Computed values

[harmonic transition-state theory on rev-vdW-DF2] CCO* dissociation to C2* + O* at the (111) surface of copper (remark: this method missed its lab check on barriers): lg(k_fwd/s⁻¹) at 200 °C = -20.0, lg(k_fwd/s⁻¹) at 300 °C = -14.4, lg(k_fwd/s⁻¹) at 400 °C = -10.5, log10 of the reverse rate coefficient in s⁻¹ per surface site at 300 °C, for unit coverages of the reacting species = -0.2
[harmonic transition-state theory on optB88-vdW//rev-vdW-DF2] reaction Al(N(CH3)2)2(CH3)* → Al(N(CH3)2)(CH3)* + N(CH3)2* on Al-terminated γ-TiAl(110) (remark: the same calculation in rev-vdW-DF2 missed its lab check on barriers): lg(k_fwd/s⁻¹) at 200 °C = 5.3, lg(k_fwd/s⁻¹) at 300 °C = 6.7, lg(k_fwd/s⁻¹) at 400 °C = 7.7, log10 of the reverse rate coefficient in s⁻¹ per surface site at 300 °C, for unit coverages of the reacting species = 6.4, log10 of the reaction probability per gas-surface collision at 300 °C = 0.0